DFT results

1. tetragonal Cu<sub>9</sub>In<sub>11</sub>Se<sub>20</sub> (copper indium selenide) (space group I-4, No. 82): r²SCAN+rVV10 magnetization M 0.0 μ_B/atom
2. Li2CuCoO4 (space group Imma): r2SCAN meta-GGA magnetization M 0.0 μ_B/atom
3. L12 Rh<sub>3</sub>Hf: r2SCAN meta-GGA magnetization M 0.0 μ_B/atom
4. hexagonal intermetallic Mg<sub>2</sub>Pd<sub>3</sub>In<sub>3</sub> (space group P6<sub>3</sub>/mcm, No. 193): r2SCAN meta-GGA magnetization M 0.0 μ_B/atom
5. rhombohedral YCu<sub>4</sub>P<sub>2</sub> (yttrium copper phosphide) (space group R-3m, No. 166): r2SCAN meta-GGA magnetization M 0.0 μ_B/atom
6. Bi4Te3Se3 (space group R3m): r²SCAN+D4 magnetization M 0.0 μ_B/atom
7. rhombohedral Ho<sub>3</sub>ScO<sub>6</sub> (holmium scandium oxide) (space group R-3, No. 148): r²SCAN+rVV10 (remark: 4f moments left out) magnetization M 0.0 μ_B/atom
8. monoclinic RuMgLaBaO<sub>6</sub> (space group Pc, No. 7): r2SCAN meta-GGA magnetization M 0.0 μ_B/atom
9. cubic intermetallic Li<sub>2</sub>AuSn (space group F-43m, No. 216): r2SCAN meta-GGA magnetization M 0.0 μ_B/atom
10. cubic intermetallic Sc<sub>4</sub>CoZn<sub>3</sub> (space group Im-3m, No. 229): r2SCAN meta-GGA magnetization M 0.0 μ_B/atom
11. tetragonal Cs<sub>2</sub>MnF<sub>5</sub> (cesium manganese fluoride) (space group P4/mmm, No. 123): r2SCAN meta-GGA magnetization M 0.0 μ_B/atom
12. tetragonal CuTbOS (space group P4/nmm, No. 129): r2SCAN meta-GGA (remark: 4f moments left out) magnetization M 0.0 μ_B/atom